Task: estimate the AM05 result for a neutral nitrogen-on-carbon antisite (N_{C}) in Zr3CN2 in P-3m1 (supercell size: 36 atoms).
Answer: near-Fermi-level density of states (DOS, window half-width ≈ 0.4 eV) 0.276 states/eV per atom

Task: estimate the PBEsol result for a germanium-for-arsenic substitution (Ge_{As}) (next to 4 Al) in ordered In0.2Ga0.4Al0.4As in R3m (20% Ge-doped) (remark: doubtful).
Answer: net magnetic moment of the simulation cell (spin only) 0.192 μ_B and maximum spin magnetic moment on a single atom 0.032 μ_B

Q: What does PBEsol give for a neutral Nb interstitial in NbP in I41md (36-atom cell, P-rich) (remark: doubtful: it includes the strain energy of another functional's geometry)?
A: The formation energy is 7.8 eV.

Task: estimate the optB86b-vdW result for ScAlAs2 in R-3m (remark: doubtful: it includes the strain energy of another functional's geometry).
Answer: formation energy from the elements -0.7 eV atom⁻¹

Task: estimate the r2SCAN result for the (110) surface of rutile TiO2 in P42/mnm (6.4 Å film).
Answer: calculated minimum vertical band gap 2.844 eV
Measurements on bulk TiO2 (rutile, P42/mnm) find a smallest direct gap of 3.2 eV.

Q: What does AM05 give for the epsilon-tantalum mononitride (10-10) surface in P-62m (film thickness 16.6 Å)?
A: The workfunction is 3.9 eV.
When TaN (phase not stated) is measured, the work function is 4.3 eV (film, approximate, gate metal).

Task: estimate the PBEsol result for the (010) surface of Co2P in Pnma (5.2 Å film).
Answer: surface energy per unit area 2.5 J/m^2

Task: estimate the r2SCAN+D3(BJ) result for a sheet of Ga2AsI in Cm (1-layer).
Answer: average nearest-neighbor distance ⟨dNN⟩ 2.528 Å, z_max − z_min of the atomic positions 5.807 Å, unit-cell edge length a 3.977 Å and lattice parameter b 22.98 Å

Q: What does PBE give for the NbGeSb (100) surface in P4/nmm (film thickness 5.5 Å)?
A: The near-Fermi-level density of states (DOS, window half-width ≈ 0.2 eV) is 0.896 states/eV per atom.

Q: What does LDA give for a sheet of CdI2-type hafnium diselenide (thickness of 5 layers)?
A: The EA is 5.4 eV.

Task: estimate the HSE06@PBE result for a sheet of ReAg2Cl6 in R-3 (2 layers).
Answer: ionisation energy 7.2 eV

Q: What does r2SCAN give for the (11-20) surface of Ti2ZrCN2 in P3m1 (7.7 Å film)?
A: The near-Fermi-level density of states (DOS, window half-width ≈ 0.2 eV) is 0.370 states/eV per atom.

Task: estimate the PBEsol result for a neutral missing silicon atom (v_{Si}) (next to 4 Si) in ordered Ge0.25Si0.75 in R3m (28-atom host supercell, Ge-rich regime).
Answer: formation energy 2.9 eV

Task: estimate the PBEsol result for the Pb3STe2 (10-10) surface in P-3m1 (film thickness 11.7 Å) (remark: doubtful: it includes the strain energy of another functional's geometry).
Answer: surface energy per unit area 0.4 J/m^2

Task: estimate the PBEsol result for the (100) surface of Ga2AlAs2Sb in Pmn21 (6.2 Å film).
Answer: average nearest-neighbor distance ⟨dNN⟩ 2.488 Å, film thickness measured between the outermost atomic centers 4.799 Å and minimum atomic pair distance r_min 2.435 Å

Task: estimate the WC result for the (0001) surface of 4H-Ag in P63/mmc (4.8 Å film) (remark: doubtful: it includes the strain energy of another functional's geometry).
Answer: surface energy per unit area 1.0 J/m^2
When Ag (Fm-3m) is measured, the mean surface energy is 1.1 J/m² (at the melting point).